DFT results

crystal  space group  theory  ρ_calc [g/cm³]
BaGe₂O₂N₂  Pbcn, no. 60  r²SCAN  5.54
(O₂)ZrF₅  Cmmm, no. 65  r2SCAN+rVV10  3.26